[r2SCAN] cadmium orthostannate (Cd2SnO4) (Pbam, #55), Al_Sn defect, 1 out of 4: lattice constant a = 5.554 Å, lattice constant b = 9.858 Å, lattice constant c = 3.153 Å, mean distance from the doped site to its 6 nearest neighbours = 1.957 Å, change in volume per atom = -2.786 %
[r²SCAN+SOC] Cu13Au2 (P-1, #2), Pd_Au defect, 1 out of 4 (remark: doubtful: it includes the strain energy of another functional's geometry): substitution energy = -0.3 eV
[HSE06] Sr5As3 (P6_3/mcm, #193), Ca_Sr defect (3-fold site), 1 out of 20: density of states within about 0.4 eV of the Fermi level = 0.201 states/eV per atom
[HSE06] NiYP (P6_3/mmc, #194), Co_Ni defect, 1 out of 12: substitution energy = 1.3 eV
[r²SCAN+D3(BJ)-ATM] In8P4As3Sb (P3m1), neutral In vacancy (site 1 of 8), 48-atom cell, from the pure elements: formation energy = 4.5 eV
[r²SCAN+D3(BJ)-ATM] Zn4Pd2Y (P4_2/mnm, #136): formation energy = -0.6 eV per atom
[r²SCAN+rVV10] CoRhP(100) surface (P4/nmm, #129), thickness t = 3.5 Å: density of states within about 0.2 eV of the Fermi level = 0.526 states/eV per atom, spin polarisation near the Fermi level = -23.04 %, largest spin moment on one atom = 1.161 μB
[PET-OMat-S (machine-learned potential)] Al2ZnNi2(0001) surface (P-3m1, #164), thickness t = 4.9 Å: surface energy = 1.5 J/m²
[HSE06] Sn3AuSr3 (P-1, #2), neutral V_Sn defect (next to 2 Sn), 28-atom supercell, referenced to the pure elements (remark: doubtful: it includes the strain energy of another functional's geometry): formation energy = 1.9 eV
[r²SCAN+rVV10] NaTl2CrCl6 (P-3m1), (11-20) surface, 10.3 Å film: magnetic moment = 0.3 μB per atom
[r²SCAN+D4] ordered Sr0.5Ca0.5O2(010) surface (C2/m, #12), thickness t = 9.5 Å: computed smallest direct gap = 2.741 eV
[HSE06] Al8Hf3Sc (Cm, #8), Ga_Al defect (site 2 of 4), 1 out of 24: substitution energy = 0.0 eV
[r²SCAN0] 4H-germanium: computed widest gap near the Fermi level = 1.502 eV, computed gap between filled and empty levels = 1.502 eV
[PET-OMat-S (machine-learned potential)] GaTaSc (P4/nmm, #129), Sn_Ga defect, 1 out of 8: substitution energy = -0.1 eV
[r2SCAN] RbFeO6I (P312): lattice constant a = 5.017 Å, lattice constant c = 6.392 Å, density = 4.340 g/cm³, mean distance to the nearest neighbour = 1.991 Å, shortest distance between two atoms = 1.878 Å
[HSE06] Ga9In2Mg (P4/mmm, #123), neutral In_Ga defect (site 1 of 4), 24-atom host supercell: density of states within about 0.4 eV of the Fermi level = 0.366 states/eV per atom
[DD-r²SCANH] La3GaO6 (Cmc21), H substituting for O (site 1 of 4), 1 in 24: computed widest gap near the Fermi level = 3.301 eV, computed gap between filled and empty levels = 2.243 eV, net spin moment of the cell = 1 μB, largest spin moment on one atom = 0.106 μB
[BEEF-vdW] Ir2O2F3(001) surface (C2/c, #15), thickness t = 13.6 Å (remark: doubtful: it includes the strain energy of another functional's geometry): surface energy = 1.3 J/m²
[PBEsol] Cr5P4 (I4/m), Mn substituting for Cr (12-fold site), 1 in 15: density of states within about 0.4 eV of the Fermi level = 0.592 states/eV per atom, spin polarisation near the Fermi level = -2.78 %, net spin moment of the cell = 0.924 μB, largest spin moment on one atom = 1.704 μB
[HSE06] Co2Rh3Ru(11-20) surface (P3m1, #156), thickness t = 6.6 Å: computed band gap = 0.0 eV
[PBEsol] MnCsAs (P4/nmm, #129), Sb_Mn defect, 1 out of 8 (remark: doubtful: the cell's symmetry or starting geometry may have kept it from a lower structure): substitution energy = 1.3 eV
[PBEsol] RhMnTiHf, (110) slab, thickness of about 9 Å, with substitution of the outermost Mn by Re: mean distance to the nearest neighbour = 2.585 Å, height between the outermost atoms = 6.874 Å, distance from a replaced site to the nearest atom of the rest of the film = 2.522 Å
[HSE06] Zn3Pd5Sr4 (P-6m2, #187): density of states within about 0.4 eV of the Fermi level = 0.311 states/eV per atom
[LDA] SnZnS2 (P63mc): computed band gap = 0.3 eV
[HSE06] SnSr2O2S2(010) surface (C2/m, #12), thickness t = 9.5 Å: electron affinity = 1.6 eV
[r2SCAN] CoPt4Ni3Si8 (Pm), neutral Pt vacancy (site 1 of 4), 32-atom cell: mean outward shift of the defect site's first shell of neighbours = -0.110 Å, largest shift of a host atom = 0.283 Å
[r2SCAN] strontium tungsten oxide (SrWO4) (C2/c, #15), vanadium on the strontium site, 1 out of 4: substitution energy = 4.5 eV
[HSEsol] Mg2BaS3(010) surface (Immm, #71), thickness t = 5.2 Å: computed smallest direct gap = 3.831 eV
[r²SCAN+SOC] Rh2YAs2(100) surface (P4/nmm, #129), thickness t = 4.2 Å: density of states within about 0.2 eV of the Fermi level = 0.761 states/eV per atom
[PBEsol] Al4Mn3 (I4/mmm, #139), neutral H_i defect, 35-atom host supercell: density of states within about 0.4 eV of the Fermi level = 0.659 states/eV per atom, spin polarisation near the Fermi level = -27.45 %, net spin moment of the cell = 1.563 μB, largest spin moment on one atom = 1.127 μB
[SOGGA] Fe2CrV(110) surface (F-43m, #216), thickness t = 6.0 Å (remark: doubtful: it includes the strain energy of another functional's geometry): surface energy = 3.2 J/m²
[optPBE-vdW] La3Ag3Ga6AlIn2 (F222): computed band gap = 0.0 eV